First-principles data

HSE06 hybrid DFT run on Bi₄U₃Y (Pm3̄m) finished: density of states within about 0.4 eV of the Fermi level = 0.234 states/eV per atom, spin polarisation near the Fermi level = 70.92 %, largest spin moment on one atom = 2.812 μB, energy of mixing from UBi and YBi in the Fm-3m structure = 12.66 meV/atom
GGA-PBEsol run on Zn₂Hg₂SeTe₃(112̄0) surface (P3m1), 8.7 Å thin film finished: calculated smallest direct gap = 1.169 eV
GGA-PBEsol run on Li2MgZnN2 (R3m) finished: volume = 9.9 Å³ per atom
HSE06 hybrid DFT run on Sr2CaIr (Pnma), neutral Xe interstitial, 32-atom cell, from the pure elements (remark: doubtful: it includes the strain energy of another functional's geometry) finished: formation energy = 3.52 eV
HSE06 hybrid DFT run on Zn₅ZrMg₄(110) surface (P4/mmm), 9.1 Å thin film finished: calculated band gap = 0.00 eV
GGA-PBEsol run on Ca2AgGaN (P21/m) finished: lowest optical phonon at the zone centre (negative if imaginary) = 72.08 cm⁻¹
GGA-PBEsol run on NbMnPt14 (P4/mmm), Pd substituting for Pt (site 1 of 5), 1 in 28 finished: lattice constant a = 5.525 Å, lattice constant c = 7.845 Å, mean distance from the doped site to its 12 nearest neighbours = 2.792 Å, change in volume per atom = -0.136 %
PET-MAD-S 1.6+D3(BJ) (machine-learned potential) run on AlInBaTe₄ (P4/nbm) finished: formation energy = -1.04 eV per atom